[r2SCAN meta-GGA] (112)-oriented MgCdS2 surface (P-4m2, #115): IP = 6.51 eV
[r2SCAN+rVV10] In5As3S3 (Cm), (010) surface: IP = 5.92 eV
[r2SCAN meta-GGA] Cs3BP2 (C2/c), (11-1) surface: IP = 2.71 eV
[r2SCAN meta-GGA] (010)-oriented TiSnO4 surface (Pmn21, #31): IP = 7.90 eV